DFT results

Within HISS, a Li substitutional on Zn (Li_Zn) in zincite (zinc monoxide) (total magnetization (μB): 1 for q = 0, 0 for q = -1) (remark: this level is far from its measurements; from an extrapolated curve; such values missed their lab check) is found to have a Franck–Condon shift d_FC in charge state 0, from the geometry of charge state -1 of 1.02 eV and a Huang–Rhys S of the final charge state 0 after a vertical transition at the geometry of charge state -1 of 35.
Within DFT-HSE06, Ru at an interstitial site (Ru_i) in alpha-aluminum(III) oxide (R-3c) (total magnetization (μB): 0 for q = +2, 1 for q = +1) (remark: such values missed their lab check) is found to have a Franck–Condon shift d_FC in charge state +2, from the geometry of charge state +1 of 1.73 eV, a Huang–Rhys S of the final charge state +2 after a vertical transition at the geometry of charge state +1 of 23, an effective mode energy in charge state +2, one-dimensional +2/+1 configuration coordinate of 69 meV, a Franck–Condon shift d_FC in charge state +1, from the geometry of charge state +2 of 1.75 eV, a Huang–Rhys S of the final charge state +1 after a vertical transition at the geometry of charge state +2 of 25 and an effective mode energy in charge state +1, one-dimensional +2/+1 configuration coordinate of 65 meV.
A Li substitutional on Hf (Li_Hf) in m-hafnium(IV) oxide (net magnetization 0 μB (q = -1), 1 μB (q = -2), metastable geometry for q = -2) was studied in DFT-HSE06 (remark: one charge is never the lowest (negative U); such values missed their lab check), where its Franck–Condon shift d_FC in charge state -2, from the geometry of charge state -1 equals 3.97 eV.
Within DFT-HSE06, a F substitutional on N (F_N) in wurtzite gallium mononitride (P63mc) (total magnetization (μB): 0 for q = +2, 1 for q = +1) (remark: one charge is never the lowest (negative U); from an extrapolated curve; such values missed their lab check) is found to have a Franck–Condon shift d_FC in charge state +1, from the geometry of charge state +2 of 0.81 eV.
Pt at an interstitial site (Pt_i) in low quartz (silicon(IV) oxide) (total magnetization (μB): 0 for q = +2, 1 for q = +1) was studied in DD-r2SCAN (remark: a lower electronic state was found; such values missed their lab check), where its Franck–Condon shift d_FC in charge state +2, from the geometry of charge state +1 equals 1.54 eV, its Huang–Rhys S of the final charge state +2 after a vertical transition at the geometry of charge state +1 equals 58, its effective mode energy in charge state +2, one-dimensional +2/+1 configuration coordinate equals 22 meV, its Franck–Condon shift d_FC in charge state +1, from the geometry of charge state +2 equals 1.99 eV, its Huang–Rhys S of the final charge state +1 after a vertical transition at the geometry of charge state +2 equals 100 and its effective mode energy in charge state +1, one-dimensional +2/+1 configuration coordinate equals 17 meV.
A W substitutional on Ga (W_Ga) in monoclinic gallium sesquioxide (Ga site in a shell of 6 O, mean radius 2.00 Å, charge states +1 and 0 with net moments of 2 μB and 3 μB respectively) was studied in DFT-r2SCAN (remark: one charge would lose its carrier to a band; such values missed their lab check), where its Franck–Condon shift d_FC in charge state +1, from the geometry of charge state 0 equals 0.85 eV, its Huang–Rhys S of the final charge state +1 after a vertical transition at the geometry of charge state 0 equals 15, its effective mode energy in charge state +1, one-dimensional +1/0 configuration coordinate equals 49 meV and its effective mode energy in charge state 0, one-dimensional +1/0 configuration coordinate equals 40 meV.
Within DD-r2SCAN, the Sb-vacancy pair (Sb_Si–V_Ge) in zincblende SiGe (ordered alloy, total magnetic moment 1 μB for q = 0 and 0 μB for q = -1) (remark: the same atoms are lower as another defect; may be a broken-symmetry spin state; it has rearranged away from the named sites; a lower electronic state was found; such values missed their lab check) is found to have a Franck–Condon shift d_FC in charge state 0, from the geometry of charge state -1 of 0.40 eV and a Franck–Condon shift d_FC in charge state -1, from the geometry of charge state 0 of 0.16 eV.
Hg on Zr's site in monoclinic ZrO2 (P21/c) (net spin 0 μB at charge +2 and 1 μB at charge +1) was studied in DD-r2SCAN (remark: such values missed their lab check), where its Franck–Condon shift d_FC in charge state +2, from the geometry of charge state +1 equals 0.99 eV, its Huang–Rhys S of the final charge state +2 after a vertical transition at the geometry of charge state +1 equals 27, its effective mode energy in charge state +2, one-dimensional +2/+1 configuration coordinate equals 30 meV, its Franck–Condon shift d_FC in charge state +1, from the geometry of charge state +2 equals 1.17 eV, its Huang–Rhys S of the final charge state +1 after a vertical transition at the geometry of charge state +2 equals 37 and its effective mode energy in charge state +1, one-dimensional +2/+1 configuration coordinate equals 27 meV.
Within DD-r2SCAN, a native C interstitial (C_i) in 4H-carborundum (total magnetization (μB): 0 for q = +2, 1 for q = +1) (remark: such values missed their lab check) is found to have a Franck–Condon shift d_FC in charge state +2, from the geometry of charge state +1 of 0.54 eV, a Huang–Rhys S of the final charge state +2 after a vertical transition at the geometry of charge state +1 of 8.3, an effective mode energy in charge state +2, one-dimensional +2/+1 configuration coordinate of 60 meV, a Franck–Condon shift d_FC in charge state +1, from the geometry of charge state +2 of 0.52 eV, a Huang–Rhys S of the final charge state +1 after a vertical transition at the geometry of charge state +2 of 7.7 and an effective mode energy in charge state +1, one-dimensional +2/+1 configuration coordinate of 62 meV.
A P substitutional on O (P_O) in magnesium monoxide (Fm-3m) (total magnetization (μB): 1 for q = +4, 0 for q = +3) was studied in DD-r2SCAN (remark: it has rearranged away from the named sites; one charge is never the lowest (negative U); an unsure charge correction; such values missed their lab check), where its Franck–Condon shift d_FC in charge state +4, from the geometry of charge state +3 equals 1.30 eV, its Huang–Rhys S of the final charge state +4 after a vertical transition at the geometry of charge state +3 equals 19, its effective mode energy in charge state +4, one-dimensional +4/+3 configuration coordinate equals 60 meV, its Franck–Condon shift d_FC in charge state +3, from the geometry of charge state +4 equals 1.37 eV, its Huang–Rhys S of the final charge state +3 after a vertical transition at the geometry of charge state +4 equals 20 and its effective mode energy in charge state +3, one-dimensional +4/+3 configuration coordinate equals 61 meV.
Within DD-r2SCAN, Os on Si's site in β-Si3N4 (P63/m) (net spin 2 μB at charge -4 and 1 μB at charge -5, in a metastable form at charge -5) (remark: one charge is never the lowest (negative U); the spin is unsure; an unsure charge correction; such values missed their lab check) is found to have a Franck–Condon shift d_FC in charge state -4, from the geometry of charge state -5 of 0.87 eV, a Huang–Rhys S of the final charge state -4 after a vertical transition at the geometry of charge state -5 of 29, an effective mode energy in charge state -4, one-dimensional -4/-5 configuration coordinate of 24 meV, a Franck–Condon shift d_FC in charge state -5, from the geometry of charge state -4 of 1.16 eV, a Huang–Rhys S of the final charge state -5 after a vertical transition at the geometry of charge state -4 of 32 and an effective mode energy in charge state -5, one-dimensional -4/-5 configuration coordinate of 31 meV.
The Li-vacancy pair (Li_Zn–V_O) in indium gallium zinc oxide (P2/m) (cation-ordered cell, O site with 3 In + 1 Zn neighbours and average bond length 2.12 Å, M = 1 μB at charge 0, M = 0 μB at charge -1) was studied in DFT-HSE06 (remark: one charge is never the lowest (negative U); such values missed their lab check), where its Franck–Condon shift d_FC in charge state 0, from the geometry of charge state -1 equals 0.98 eV, its Huang–Rhys S of the final charge state 0 after a vertical transition at the geometry of charge state -1 equals 40, its effective mode energy in charge state 0, one-dimensional 0/-1 configuration coordinate equals 20 meV, its Franck–Condon shift d_FC in charge state -1, from the geometry of charge state 0 equals 0.77 eV, its Huang–Rhys S of the final charge state -1 after a vertical transition at the geometry of charge state 0 equals 28 and its effective mode energy in charge state -1, one-dimensional 0/-1 configuration coordinate equals 21 meV.
Within DD-r2SCAN, As on a lattice site (As_C) in diamond (carbon) (total magnetization (μB): 0 for q = +1, 1 for q = 0) (remark: such values missed their lab check) is found to have a Franck–Condon shift d_FC in charge state +1, from the geometry of charge state 0 of 0.17 eV, a Huang–Rhys S of the final charge state +1 after a vertical transition at the geometry of charge state 0 of 3.2, an effective mode energy in charge state +1, one-dimensional +1/0 configuration coordinate of 55 meV, a Franck–Condon shift d_FC in charge state 0, from the geometry of charge state +1 of 0.09 eV, a Huang–Rhys S of the final charge state 0 after a vertical transition at the geometry of charge state +1 of 2.3 and an effective mode energy in charge state 0, one-dimensional +1/0 configuration coordinate of 38 meV.
Within HISS, a N antisite on the Al site (N_Al) in w-aluminium nitride (total magnetization (μB): 0 for q = +2, 1 for q = +1) (remark: a lower electronic state was found; such values missed their lab check) is found to have a Franck–Condon shift d_FC in charge state +2, from the geometry of charge state +1 of 1.34 eV, a Huang–Rhys S of the final charge state +2 after a vertical transition at the geometry of charge state +1 of 18, an effective mode energy in charge state +2, one-dimensional +2/+1 configuration coordinate of 71 meV, a Franck–Condon shift d_FC in charge state +1, from the geometry of charge state +2 of 3.14 eV, a Huang–Rhys S of the final charge state +1 after a vertical transition at the geometry of charge state +2 of 71 and an effective mode energy in charge state +1, one-dimensional +2/+1 configuration coordinate of 42 meV.
Within DFT-HSE06, a vacancy on the In sublattice (V_In) in bixbyite diindium trioxide (In site in a shell of 6 O, mean radius 2.19 Å, charge states +2 and +1 with net moments of 3 μB and 2 μB respectively) (remark: the same atoms are lower as another defect; the spin is unsure; such values missed their lab check) is found to have a Franck–Condon shift d_FC in charge state +2, from the geometry of charge state +1 of 0.88 eV, a Huang–Rhys S of the final charge state +2 after a vertical transition at the geometry of charge state +1 of 28, an effective mode energy in charge state +2, one-dimensional +2/+1 configuration coordinate of 27 meV, a Franck–Condon shift d_FC in charge state +1, from the geometry of charge state +2 of 1.09 eV, a Huang–Rhys S of the final charge state +1 after a vertical transition at the geometry of charge state +2 of 31 and an effective mode energy in charge state +1, one-dimensional +2/+1 configuration coordinate of 31 meV.
An O substitutional on P (O_P) in zincblende indium monophosphide (total magnetization (μB): 0 for q = +1, 1 for q = 0) was studied in DFT-HSE06 (remark: such values missed their lab check), where its Franck–Condon shift d_FC in charge state +1, from the geometry of charge state 0 equals 0.12 eV, its Huang–Rhys S of the final charge state +1 after a vertical transition at the geometry of charge state 0 equals 5.3, its effective mode energy in charge state +1, one-dimensional +1/0 configuration coordinate equals 20 meV, its Franck–Condon shift d_FC in charge state 0, from the geometry of charge state +1 equals 0.12 eV, its Huang–Rhys S of the final charge state 0 after a vertical transition at the geometry of charge state +1 equals 5.2 and its effective mode energy in charge state 0, one-dimensional +1/0 configuration coordinate equals 21 meV.